Calculated properties

Compound & System & Functional & Remark & Highest energy on the proposed pathway, relative to the vapor-phase reactant [eV] \\
\hline
reaction Ru(C6H6)(chd)* → Ru(C6H6)* + chd* on Al-terminated RuAl(100) precovered with 1.9 CH3CH(CH2)CH3 per nm² & 1.61 nm² cell, chd: 1,3-cyclohexadiene & RPBE//rev-vdW-DF2 & no saddle, and the path may rise further & 4.27 \\
the reaction CoCp(CO)2* → CoCp(CO)* + CO* on Co/Si-terminated CoSi(100) precovered with 20.5 Co per nm² & 1.56 nm² cell & optB88-vdW//rev-vdW-DF2 & the same calculation in rev-vdW-DF2 missed its lab check on clean surfaces' barriers; no saddle was found on the path & -3.08 \\
Cl2* ⟶ 2 Cl* on NiSi2(111) with Si termination & - & rev-vdW-DF2 & this method missed its lab check; no saddle, as the path falls straight to the products; a reactant or product has no intact minimum & -0.28 \\
decomposition of surface-bound MoO2F2 to surface-bound MoO2F and F on Mo(110) with 10.7 coadsorbed Si atoms per nm² & lateral cell area: 1.12 nm² & rev-vdW-DF2 & this method missed its lab check on clean surfaces' barriers; no saddle, as the path falls straight to the products & -2.12 \\
SiH(CH3)3(ads) → Si(CH3)3(ads) + H(ads) on Ru(0001) with 1.3 nm⁻² of preadsorbed hexafluoroacetylacetonate & 1.59 nm² cell, hfac: hexafluoroacetylacetonate & optB88-vdW//rev-vdW-DF2 & the same calculation in rev-vdW-DF2 missed its lab check on clean surfaces' barriers; any barrier to entering the layer is left out; no saddle was found on the path & -1.40 \\
Ir(CH2CHCH2)(CO)3* dissociation into Ir(CO)3* and CH2CHCH2* on Ir(111) with 5.6 preadsorbed NH per nm² & lateral cell area: 1.61 nm² & r2SCAN+rVV10//rev-vdW-DF2 & the same calculation in rev-vdW-DF2 missed its lab check on clean surfaces' barriers; the layer has a lower arrangement that the search missed; the barrier may be far too high, as the path may not begin at the reactant's lowest pose; the layer rearranges into a higher form than its reference, and a lower one may exist; the search may have missed a lower arrangement of the layer; the barrier may be far too high, as the top wasn't joined to the reactant; no saddle, as the path falls straight to the products & -2.52 \\
decomposition of SiBr3N(CH3)2* to SiBr2N(CH3)2* and Br* on the Sc/Si-terminated (010) surface of ScSi indexed with c < a < b & - & optB88-vdW//rev-vdW-DF2 & the same calculation in rev-vdW-DF2 missed its lab check; it probably has a faster way to split; no saddle, as the path falls straight to the products; a reactant or product has no intact minimum; further bonds break past the saddle & -1.64 \\
splitting of Al(CH3)2Cl* into Al(CH3)Cl* and CH3* on the aluminum-terminated (110) face of Al3Ta already carrying 17.9 adsorbed tantalum atoms per square nanometer & lateral cell area: 1.4 nm² & rev-vdW-DF2 & this method missed its lab check on clean surfaces' barriers; no saddle, as the path falls straight to the products; further bonds break past the saddle & -3.51 \\
the reaction Rh(MeCp)(chd)* → Rh(chd)* + (MeCp)* on Rh(211) precovered with 1.7 (MeCp) per nm² & 1.78 nm² cell, chd: 1,3-cyclohexadiene & rev-vdW-DF2 & this method missed its lab check on clean surfaces' barriers; the layer has a lower arrangement that the search missed; the barrier may be far too high, as the top wasn't joined to the reactant; no saddle, as the path falls straight to the products & -2.23 \\
reaction Al(EtCp)(CH3)2* → Al(CH3)2* + (EtCp)* on Al-terminated NiAl(100) & - & optB88-vdW//rev-vdW-DF2 & the same calculation in rev-vdW-DF2 missed its lab check; no saddle, as the path falls straight to the products & -2.78 \\
dissociation of adsorbed Al(C2H5)2I into Al(C2H5)2* and I* on Al-terminated ZrAl3(110) (D0₂₃ structure) & - & rev-vdW-DF2 & this method missed its lab check; no saddle, as the path falls straight to the products; a reactant or product has no intact minimum; further bonds break past the saddle & -1.75 \\
formation of Al(CH3)2* and CH3* from Al(CH3)3* on the Al/Ir-terminated (110) facet of IrAl already carrying 15.6 Ir adatoms per nm² & lateral cell area: 1.02 nm² & rev-vdW-DF2 & this method missed its lab check on clean surfaces' barriers; no saddle, as the path falls straight to the products; a reactant or product has no intact minimum & -2.78 \\